Calculated properties

## tetragonal MgIn2Te4 (space group I-4)
HSE06 results
theoretical band gap: 2.01 eV

## tetragonal LiIrSb (space group P4/nmm)
r2SCAN results
theoretical band gap: 0.00 eV

## hexagonal CsMgBr3 (space group P6_3/mmc)
r2SCAN+rVV10 results
theoretical band gap: 4.96 eV

## monoclinic K2CuVO5 (space group P2_1/m)
HSE06 results
theoretical band gap: 2.36 eV